{"formula": "KLiY2Ge2S6", "sg": "P21/m", "xc": "r²SCAN+rVV10", "magnetic moment per atom [Bohr magnetons per atom]": 0.00}
{"formula": "Ca4MgNi (111)", "sg": "F-43m, no. 216", "case": "alternative slab cut, spin polarization off", "xc": "r2SCAN meta-GGA", "γ_surf [J/m²]": 0.63}
{"formula": "Ba2Ca2H5RbS4Sr2", "sg": "Ccce, no. 68", "xc": "r²SCAN0", "theoretical minimum direct band gap [eV]": 4.21, "ρ [g/cm^3]": 3.34, "energy relative to the most stable decomposition products [meV/atom]": 25}
{"formula": "Ac5Ni6Rh4B10C5", "sg": "I-4m2", "case": "(114) surface, no spin", "xc": "r2SCAN meta-GGA", "γ_surf [J/m²]": 1.35}
{"formula": "HfHgB", "sg": "P-3m1", "xc": "r²SCAN+rVV10", "ρ [g/cm^3]": 13.98, "energy relative to the most stable decomposition products [meV/atom]": -15, "atomization energy per atom [eV per atom]": 5.19, "N(EF) [per eV per atom]": 0.19}
{"formula": "Sr2Mg3Se5", "sg": "C2/m", "xc": "r²SCAN+rVV10", "donor level depth EC − ED (hydrogenic model) [meV]": 4.7, "effective donor Bohr radius aD [Å]": 56.6, "static relative permittivity εr screening a point charge": 27.4}
{"formula": "Co3FeSb4 (001)", "sg": "C2/m, no. 12", "xc": "r2SCAN meta-GGA", "γ_surf [J/m²]": 0.76}
{"formula": "PbY8Ta3O21", "sg": "C2", "case": "(11-1) surface", "xc": "r2SCAN meta-GGA", "γ_surf [J/m²]": 1.20}
{"formula": "Zr36Ni11BiN12", "sg": "Pm", "case": "(10-1) surface, no spin", "xc": "r2SCAN meta-GGA", "γ_surf [J/m²]": 1.64}
{"formula": "AgAl3P2Te2", "sg": "P-4m2, no. 115", "xc": "r²SCAN+rVV10", "volume [Å^3/atom]": 24.9}
{"formula": "Cu3VSe4 (copper vanadium selenide)", "sg": "Fmm2, no. 42", "case": "(001)-oriented surface", "xc": "r2SCAN meta-GGA", "γ_surf [J/m²]": 0.25}
{"formula": "CoCuIn2Sn4 (010)", "sg": "C2/m, no. 12", "case": "spin-restricted", "xc": "r2SCAN meta-GGA", "γ_surf [J/m²]": 0.38}
{"formula": "Co20Se42Ta", "sg": "R-3, no. 148", "xc": "r²SCAN+rVV10", "bulk modulus B0 [GPa]": 62}
{"formula": "Bi2Mn3S2", "sg": "I213, no. 199", "xc": "r2SCAN meta-GGA", "magnetic moment per atom [Bohr magnetons per atom]": 1.57}
{"formula": "Lu4N17P3Si6", "sg": "Cm, no. 8", "xc": "r2SCAN meta-GGA", "magnetic moment per atom [Bohr magnetons per atom]": 0.00}
{"formula": "K27NaLi4Si32", "sg": "R3", "xc": "r2SCAN meta-GGA", "shear modulus [GPa]": 10, "E [GPa]": 25}
{"formula": "AlLiO8V4", "sg": "I-4, no. 82", "xc": "r²SCAN+U", "magnetic moment per atom [Bohr magnetons per atom]": 0.00}
{"formula": "Ni23Y6", "sg": "P3m1, no. 156", "case": "H interstitial defect (H_i)", "xc": "r2SCAN meta-GGA", "Eb of one added H atom [eV]": 0.58, "volume change on inserting one H atom [Å^3]": 1.1, "change in the cell's net magnetic moment due to a single hydrogen interstitial [μB]": -0.56}
{"formula": "Mn2Pt5Cu", "sg": "Cmmm", "xc": "r2SCAN meta-GGA", "bulk modulus B0 [GPa]": 212}
{"formula": "I4Nb2Se3Te", "sg": "Pc, no. 7", "xc": "r²SCAN+rVV10", "theoretical minimum direct band gap [eV]": 0.95}
{"formula": "La32CTe23", "sg": "I-4", "xc": "r²SCAN+rVV10", "heat of formation [eV per atom]": -1.48}
{"formula": "TiTa6V12WS38", "sg": "P3", "case": "(0001) surface", "xc": "the study of adsorption in HSE06+D4 (starting from r²SCAN's structures)", "carbon adsorption energy E_ads at the HSE06-D4 level [eV]": 3.56, "CH3 adsorption energy (HSE06+D4) [eV]": -0.53, "carbon adsorption energy minus CH3 adsorption energy from HSE06 with the D4 dispersion correction [eV]": 4.09}
{"formula": "Bi2Se5Sr2", "sg": "P-3m1, no. 164", "xc": "r²SCAN+rVV10", "heat of formation [eV per atom]": -1.27}
{"formula": "Ba2FGdO3 (001)", "sg": "P4/nmm, no. 129", "xc": "r2SCAN meta-GGA", "ionization potential (IP) [eV]": 3.89}